First-principles data

Compound	Case	Functional	Remark	Result
amorphous InGaZnO4 (cooled at 270 K/ps)	O atom (bonded to 3 Ga at 1.82 to 2.09 Å), defect-free, quenched sample 3	HSE06 on r2SCAN geometries	such values missed their lab check; a learned potential made the glass	¹⁷O QCC (C_Q) 5.23 MHz
a-In–Ga–Zn–O with cation ratio In:Ga:Zn = 3:1:1	O atom (bonded to 2 In, 1 Ga and 1 Zn at 1.87 to 2.54 Å), defect-free, quenched sample 3	HSE06 on r2SCAN geometries	such values missed their lab check; a learned potential made the glass	¹⁷O QCC (C_Q) -2.83 MHz
amorphous indium gallium oxide with an atomic In:Ga ratio of 1:1	O atom (bonded to 3 In and 1 Ga; 3.57 Å from the defect) at an O vacancy holding one H (charge -1; as H on metal; the missing O was bonded to 1 In and 2 Ga; nearest metals Ga at 1.9 Å, Ga at 2.0 Å, In at 2.2 Å, In at 3.1 Å and Ga at 3.2 Å)	r2SCAN	such values missed their lab check; a learned potential made the glass; it may ionize in a larger cell; metals trap two of the electrons, and in HSE06 such forms are almost never as stable as charge +1	¹⁷O QCC (C_Q) 2.69 MHz; asymmetry parameter of the nuclear quadrupole interaction 0.32
amorphous indium gallium oxide with an atomic In:Ga ratio of 1:5	O atom (bonded to 2 In and 2 Ga; 3.06 Å from the defect) at an O vacancy (charge +2; the missing O was bonded to 2 In and 2 Ga; nearest metals Ga at 2.0 Å, In at 2.4 Å, In at 3.0 Å, Ga at 3.1 Å and In at 3.3 Å)	LAK on r2SCAN geometries	such values missed their lab check; a learned potential made the glass; includes a lasting rearrangement of the glass	¹⁷O QCC (C_Q) 2.20 MHz
non-crystalline Ga2O3	O atom (bonded to 3 Ga; 3.13 Å from the defect) at an O vacancy (charge 0; the missing O was bonded to 4 Ga; nearest metals Ga at 1.5 Å, Ga at 1.8 Å, Ga at 2.3 Å, Ga at 2.3 Å and Ga at 3.4 Å)	LAK on r2SCAN geometries	such values missed their lab check; a learned potential made the glass	¹⁷O QCC (C_Q) 4.52 MHz
a-In–Ga–Zn–O with cation ratio In:Ga:Zn = 1:1:2	O atom (bonded to 1 In, 1 Ga and 1 Zn; 2.80 Å from the defect) at an O vacancy holding two H (charge +2; as one H on metal and a hydroxyl; the missing O was bonded to 2 In and 2 Zn; nearest metals Zn at 1.8 Å, In at 2.1 Å, In at 2.4 Å, Zn at 3.0 Å and Ga at 3.4 Å)	HSE06 on r2SCAN geometries	such values missed their lab check; a learned potential made the glass	¹⁷O QCC (C_Q) 4.51 MHz
a-In–Ga–Zn–O with cation ratio In:Ga:Zn = 1:2:1	O atom (bonded to 3 In and 1 Zn; 3.38 Å from the defect) at an O vacancy holding one H (charge -1; as H on metal; the missing O was bonded to 3 Ga; nearest metals In at 1.6 Å, Zn at 1.7 Å, In at 2.6 Å, Ga at 2.7 Å and Zn at 3.9 Å)	LAK on r2SCAN geometries	such values missed their lab check; a learned potential made the glass; metals trap two of the electrons, and in HSE06 such forms are almost never as stable as charge +1	¹⁷O QCC (C_Q) -2.23 MHz
a-In–Ga–Zn–O with cation ratio In:Ga:Zn = 1:1:4	O atom (bonded to 1 In and 3 Zn at 1.99 to 2.15 Å), defect-free, quenched sample 1	HSE06 on r2SCAN geometries	such values missed their lab check; a learned potential made the glass; the sign means little, as η is near 1	¹⁷O QCC (C_Q) -1.90 MHz
a-In–Ga–Zn–O with cation ratio In:Ga:Zn = 3:1:2	O atom (bonded to 3 In at 2.03 to 2.12 Å), defect-free, quenched sample 3	HSE06 on r2SCAN geometries	such values missed their lab check; a learned potential made the glass	¹⁷O QCC (C_Q) 6.40 MHz
amorphous indium gallium oxide with an atomic In:Ga ratio of 1:2	O atom (bonded to 1 In and 3 Ga at 1.93 to 2.33 Å), defect-free, quenched sample 2	HSE06 on r2SCAN geometries	such values missed their lab check; a learned potential made the glass	¹⁷O QCC (C_Q) 2.64 MHz
a-In–Ga–Zn–O with cation ratio In:Ga:Zn = 1:3:6	O atom (bonded to 1 In, 1 Ga and 2 Zn; 3.76 Å from the defect) at interstitial H (charge -1; as a hydroxyl; nearest metals Ga at 2.3 Å, Zn at 2.4 Å, Zn at 2.7 Å, Zn at 2.8 Å and In at 3.0 Å)	r2SCAN	such values missed their lab check; a learned potential made the glass; metals trap two of the electrons, and in HSE06 such forms are almost never as stable as charge +1; the sign means little, as η is near 1	¹⁷O QCC (C_Q) -1.40 MHz; asymmetry parameter of the nuclear quadrupole interaction 0.99
amorphous In-Ga-Zn oxide (In:Ga:Zn = 2:1:2)	O atom (bonded to 1 In and 3 Zn; 3.02 Å from the defect) at interstitial H (charge -1; as H on metal; nearest metals Zn at 1.6 Å, In at 2.0 Å, Zn at 2.8 Å, Zn at 3.5 Å and Zn at 3.6 Å)	r2SCAN	such values missed their lab check; a learned potential made the glass; usually not the lowest form at this charge	¹⁷O QCC (C_Q) 1.28 MHz; asymmetry parameter of the nuclear quadrupole interaction 0.85